Ag2HgGeS4 (I-42m), P substituting for S, 1 in 16 | DFT-HSE06 | calculated gap between filled and empty levels 0.000 eV
HfTi₂Pt₄Sb₄ (I-42m), Ta atom occupying a Ti lattice site, site fraction 1/8 | BEEF-vdW | calculated gap between filled and empty levels 0.000 eV
Ag₂SnTe₃ (Cc), neutral Ag vacancy (site 1 of 2), supercell of 36 atoms | DFT-HSE06 (remark: doubtful: a missing or small moment may come from starting with too little spin, or none) | calculated gap between filled and empty levels 0.000 eV
PbGeP₂O₈ (C2/c), neutral Pb-on-P antisite defect, supercell of 48 atoms | DD-r2SCANH | calculated gap between filled and empty levels 3.006 eV | net spin moment of the cell 1 μB | largest spin moment on one atom 0.574 μB